Formula & Symmetry & System & Functional & Remark & Result \\
\hline
Ni2Si & No. 139 & on the lattice of Pt2Si & PBE & - & mean distance to the closest neighbouring atom 2.490 Å; average Ni-site bond length (10 nearest neighbors) 2.721 Å \\
B3 LiCl & - & - & r2SCAN+D3(BJ) & doubtful & mean distance to the closest neighbouring atom 2.340 Å; smallest separation between any lithium atom and another atom 2.340 Å \\